Computed values

[Cu(CHN$_{4}$)(H$_{2}$O)$_{2}$](aq), T-shaped, singlet, ligand bound by 1 ring N; ligand, in any protonation state: tetrazolate by ωB97M-V/SMD//B3LYP-D4 with 12 explicit outer waters -> total IAO charge of the explicit outer hydration shell -0.08 e
aqueous [CuI(H$_{2}$O)$_{4}$]⁺ ion, square pyramidal, doublet by ωB97M-V/SMD//B3LYP-D4 with 12 explicit outer waters -> total IAO charge of the explicit outer hydration shell 0.50 e
aqueous [Al(C4H5O6)(H2O)4]²⁺, octahedral, singlet, ligand bound by 1 alcohol OH and 1 carboxyl O, protonated at alcohol O, carboxyl O and coordinated alcohol O; ligand, in any protonation state: L-tartrate by ωB97M-V/SMD//B3LYP-D4 with 12 explicit outer waters -> total IAO charge of the explicit outer hydration shell 0.88 e
[AuCl$_{3}$(H$_{2}$O)](aq), square-planar configuration, multiplicity 1 by ωB97M-V/SMD//B3LYP-D4 with 12 explicit outer waters -> total IAO charge of the explicit outer hydration shell 0.21 e